Task: estimate the PBEsol result for Cd2MgSTe2 (space group Cm).
Answer: frequency of the lowest Γ-point optical mode (negative values denote imaginary frequencies) 39.45 1/cm

Q: What does r2SCAN give for SrGeSO6 (space group P312)?
A: The lattice parameter a is 4.753 angstrom, the c is 5.402 angstrom, the crystal density is 4.529 g/cm³ and the mean distance to the closest neighbouring atom is 1.795 angstrom.

Q: What does PBEsol give for Ga3B2NAs4 (space group R3m) (at the lattice parameters of Ga3B2NP4)?
A: The DOS within ~0.2 eV of EF is 0.117 states/eV per atom.

Q: What does HSE06+BSE give for Al2WO6 (space group P-31m) (at p = 7.5 GPa)?
A: The binding energy of the first direct exciton is 0.997 eV, the optical gap (lowest bright exciton) is 3.565 eV and the n_BSE(589 nm) is 2.313.

Q: What does DD-RSH-CAM give for YLuO3 (space group R32)?
A: The calculated energy band gap is 7.44 eV.

Q: What does r2SCAN give for KFeO3 (space group R3)?
A: The enthalpy of formation is -1.46 eV/atom.

Q: What does r2SCAN give for TiMo3 (space group Immm)?
A: The average volume per atom is 15.6 Å3/atom.

Task: estimate the HSE06 result for HgZn3TeS3 (space group Cm).
Answer: average volume per atom 23.5 Å3/atom

Q: What does HSE06 give for MnFeZn4 (space group P4/mmm) (uniaxial [100] strain of -0.8%)?
A: The DOS within ~0.2 eV of EF is 0.262 states/eV per atom, the DOS spin polarization near EF is -22.22 % and the largest atomic spin magnetic moment is 4.213 μB.

Task: estimate the PET-OMat-S (machine-learned potential) result for Sr2ZnAs2 (space group P3m1).
Answer: K0 31 GPa

Q: What does vdW-DF-C09 give for Ba2SF2 (space group P-3m1) (remark: without LO-TO splitting)?
A: The ω_max(Γ) is 266 1/cm.

Task: estimate the HSE06 result for KGaSe2 (space group I4/mcm) (remark: without LO-TO splitting).
Answer: ω_max(Γ) 278 1/cm